Computed values

r2SCAN+U gives Ba₅Y₈Co₄O₂₁ [I4/m, no. 87] an electron density-of-states effective mass of 0.99 m_e, an effective density of states in the conduction band at 300 K of 2.5e+19 cm^-3, a splitting between the lowest CB and the next like-spin CB of 0.32 eV, an energy separation to the opposite-spin conduction band minimum of 0.91 eV, a hole mass of 3.9 m_e and a DOS effective mass m*_DOS (holes) of 4.9 m_e.
r²SCAN gives LaPt₃Ge₂ [P6₃/mmc, no. 194] a shortest Pt–Ge bond length of 2.51 Å, a NN Pt–Pt separation of 2.79 Å and a shortest La–Ge bond length of 3.20 Å.
r2SCAN + spin-orbit coupling predicts that K₄Cd₂SnGe [Amm2, no. 38] has a valence-band spin-splitting energy of 0.00 meV, a VB spin-splitting coefficient α of 0.16 eV Å, a spin splitting of the conduction band of 0.00 meV and a coefficient α of the linear-in-k spin splitting in the conduction band of 0.12 eV Å.
r2SCAN+rVV10 predicts that SnIr2Te6 [C2/m] has a number of 5s electrons per tin atom in filled states of 1.7, a centre of gravity of the occupied Sn 5s states with respect to the Fermi energy of -7.06 eV, a number of 5p electrons per tin atom in filled states of 2.2, a number of 5d electrons per iridium atom in filled states of 8.1, a centre of gravity of the occupied Ir 5d states with respect to the Fermi energy of -3.09 eV and a number of 5s electrons per tellurium atom in filled states of 1.8.
r2SCAN+U predicts that Mn₂O₃F [C2, no. 5] has a volume magnetization μ0M of 1.36 T and an electron spin polarisation at εF of 100 %.
r2SCAN+rVV10 gives C₁₀H₁₀N₄O₄S₂ [P2₁/c, no. 14] a mean atomic volume of 9.6 Å3/atom.
r²SCAN predicts that ZnIn₃Sn [P2₁/c, no. 14] has an average Bader volume of Zn of 18.3 Å3, an average Bader volume of In of 25.6 Å3 and an average Bader volume of Sn of 29.2 Å3.
r²SCAN gives Ca₂MgRh₄Sb₃ [P4̄m2, no. 115] an unscreened intraband plasma energy of 3.47 eV, a lowest principal unscreened plasma frequency of 3.24 eV, a lowest plasmon excitation energy of 15.10 eV, a −Re(ε)/Im(ε) at a wavelength of 633 nm of 0.19, a solar absorptance of an opaque sample of 42 % and a luminous transmittance of a 10 nm thick film of 32 %.
r2SCAN+rVV10 gives KOsOBr₄ [C2/m, no. 12] a formation energy per atom of -0.92 eV atom⁻¹.
r2SCAN+U gives ZnFeGeO₄ [P4₁22, no. 91] an effective mass of holes in the a–b plane of 30 m_e.
r²SCAN gives Y₂MgRu [P4/mmm, no. 123] a formation energy per atom of -0.28 eV atom⁻¹.
r²SCAN gives double perovskite Sr₂ZnUO₆ a band gap Eg neglecting spin-orbit coupling (r2SCAN) of 1.98 eV.
r2SCAN+rVV10 gives C₁₆H₆O₈Pb₂ [C2/m, no. 12] an average net Bader charge per Pb atom of 1.48 e, an average net Bader charge per H atom of 0.07 e, an average net Bader charge per C atom of 0.42 e and an average net Bader charge per O atom of -1.26 e.
r²SCAN predicts that Ba4CaZn [P4/mmm] (remark: metallic, and in good metals electrons carry most of the heat) has a bulk-to-shear modulus ratio of 1.71, a longitudinal speed of sound of 2.50 km/s, a shear wave velocity of 1.44 km/s, an average sound velocity of 1.59 km/s, a Debye temperature (ΘD) of 128 K and an amorphous limit of the lattice thermal conductivity of 0.22 W m⁻¹ K⁻¹.
r2SCAN+rVV10 shifted to the HSE06 gap predicts that Cs2S5 [P212121] has a static refractive index n(0) of 2.05, an electronic part of the relative permittivity (εel) of 4.20, an optical constant n at 589 nm of 2.17, a long-wavelength birefringence of 0.110, a birefringence at a wavelength of 589 nm of 0.146 and a threshold energy for direct absorption of 1 per micrometer of 2.74 eV.
r²SCAN predicts that Sr₂CmNbO₆ [P2₁/c, no. 14] has an energy above hull (E_hull) of 0.0 meV atom⁻¹, an E_coh of 6.35 eV atom⁻¹, a mass per unit volume of 6.94 g/cm^3, a total magnetic moment of 0.00 μB per formula unit and a formation energy per atom including spin-orbit coupling of -3.262 eV atom⁻¹.
r²SCAN predicts that CaYIrGa [Amm2, no. 38] has a calcium 3d density of states at the Fermi energy per eV per calcium atom of 0.42, an yttrium 4d density of states at the Fermi energy per eV per yttrium atom of 0.73, an iridium 5d density of states at the Fermi energy per eV per iridium atom of 0.33, a gallium 4s density of states at the Fermi energy per eV per gallium atom of 0.028 and a gallium 4p density of states at the Fermi energy per eV per gallium atom of 0.64.
r²SCAN gives Ca₂Pt₄CuSb₃ [P4̄m2, no. 115] a formation energy per atom of -0.74 eV atom⁻¹.
r2SCAN+U predicts that LaTiSi₂O₇ [C2, no. 5] has a volume magnetization μ0M of 0.085 T.
r²SCAN gives ordered CoGa₀.₂₅Al₀.₇₅ [Pmmm, no. 47] a formation energy per atom of -0.45 eV atom⁻¹.
r²SCAN gives B₆Sb [R3̄m, no. 166] an E(VB) − E(VB−1) of 0.00 eV.
r²SCAN predicts that Rb₄KMg₃F₁₂ [Im3̄m, no. 229] has a Curie transition temperature of 34 K, a MFA critical temperature Tc of 51 K, a paramagnetic Curie temperature θp of 50 K and a spin wave (SW) bandwidth WSW of 564 meV.
r²SCAN gives Sc₃Co₂Si₄ [C2/m, no. 12] a reflectance (λ = 450 nm) of 44 %, a reflectance (λ = 550 nm) of 49 %, a reflectance (λ = 633 nm) of 49 % and a reflectance (λ = 650 nm) of 49 %.
r²SCAN predicts that Pd2Pt3Sn2 [C2/m] has a mean imaginary part of the interband dielectric function from 800 to 2500 nm of 30.
r²SCAN gives inverse spinel magnesium orthotitanate [Imma, no. 74] an electron effective mass along [010] of 0.87 m_e, an electron effective mass along a of 2.3 m_e and an electron m* (∥ c) of 14 m_e.
r²SCAN predicts that GaSnS2 [I4/mcm] has an average Bader volume of Ga of 13.0 Å3, an average Bader volume of Sn of 27.0 Å3 and an average Bader volume of S of 28.2 Å3.
r²SCAN gives In2GaF5 [P4/mmm] an average net Bader charge per In atom of 0.94 e, an average net Bader charge per Ga atom of 2.18 e and an average net Bader charge per F atom of -0.81 e.
HSE predicts that Li₃CuO₂F₂ [Cmmm, no. 65] has a calculated direct band gap of 3.26 eV and a calculated fundamental gap including spin–orbit effects of 2.97 eV.
r²SCAN predicts that Ra2UO2(PO4)2 [C2/m] has an effective mass of holes at 9° to the a-axis of 6.7 m_e, a mh* (∥ b) of 8.6 m_e and an effective mass of holes at 9° to the ab-plane normal of 9.9 m_e.
r²SCAN gives NiPd₄Au₂ [Cmmm, no. 65] an average net Bader charge per Ni atom of 0.36 e, an average net Bader charge per Pd atom of -0.07 e and an average net Bader charge per Au atom of -0.04 e.
r²SCAN predicts that ScIrSi [P6̄2m, no. 189] has an electronic density of states at the Fermi level N(EF) of 0.26 per eV per atom.
r²SCAN predicts that Ba₃Zn₄ [Cmcm, no. 63] has an average Bader volume of Ba of 33.1 Å3 and an average Bader volume of Zn of 29.3 Å3.